According to DD-PBE0 on HSE06 geometries, a nearest-neighbor La_{Al}–Y_{Al} pair in corundum (alumina) (charge +1, spin 1/2, about C1 symmetry, nucleus: O with 2 Al at 1.88 to 1.95 Å, 1 O at 2.12 Å, 1 La at 2.20 Å and 1 Y at 2.26 Å, 2.12 Å from the atom with the most spin) has an isotropic hyperfine interaction with the oxygen-17 nucleus of -82.4 MHz, an axial component of the ¹⁷O hyperfine tensor, (A∥ − A_iso)/2 of -71.6 MHz, a ¹⁷O CQ of -6.94 MHz and a site spin magnetisation (Voronoi-cell integration) of 0.421 electrons. At the DD-PBE0 on HSE06 geometries level, a nearest-neighbor N_{O}–Zr_{Hf} pair in monoclinic hafnium oxide (charge 0, spin 1/2, on the O site with 3 Hf at a mean 2.08 Å, about C1 symmetry, nucleus: O with 3 Hf at 2.14 to 2.26 Å and 1 Zr at 2.25 Å, 2.97 Å from the atom with the most spin) (remark: this charge is never the stable one) shows an isotropic hyperfine interaction with the oxygen-17 nucleus of -4.71 MHz, an axial component of the ¹⁷O hyperfine tensor, (A∥ − A_iso)/2 of -2.48 MHz, a ¹⁷O CQ of -0.59 MHz and a site spin magnetisation (Voronoi-cell integration) of 0.015 electrons. At the HSE06 hybrid DFT level, a nearest-neighbor Si_{Zr}–Sr_{Zr} pair in baddeleyite (zirconia) (charge -1, spin 1/2, about C1 symmetry, nucleus: O with 1 Si at 1.69 Å, 1 Zr at 2.18 Å and 1 Sr at 2.56 Å, 2.11 Å from the atom with the most spin) (remark: this charge is never the stable one) shows an isotropic hyperfine interaction with the oxygen-17 nucleus of -85.1 MHz, an axial component of the ¹⁷O hyperfine tensor, (A∥ − A_iso)/2 of -50.1 MHz, a ¹⁷O CQ of 5.54 MHz, a quadrupolar asymmetry parameter ηQ of 0.16, a site spin magnetisation (Voronoi-cell integration) of 0.297 electrons and a s-projected spin magnetization within the atom's PAW sphere of 0.012 electrons. At the HSE06 hybrid DFT level, a nearest-neighbor La_{Zr}–Si_{Hf} pair in HfZrO4 (HZO) [Pc] (polar orthorhombic phase, Hf and Zr in alternate (001) planes, charge 0, spin 1/2, about C1 symmetry, nucleus: O with 1 Hf at 1.99 Å, 1 Zr at 2.05 Å and 1 O at 2.19 Å, with the most spin) (remark: a lower, rearranged state exists) shows an isotropic hyperfine interaction with the oxygen-17 nucleus of -44.7 MHz, an axial component of the ¹⁷O hyperfine tensor, (A∥ − A_iso)/2 of -95.8 MHz, a ¹⁷O CQ of -10.2 MHz, a quadrupolar asymmetry parameter ηQ of 0.33, a site spin magnetisation (Voronoi-cell integration) of 0.602 electrons and a s-projected spin magnetization within the atom's PAW sphere of 0.010 electrons.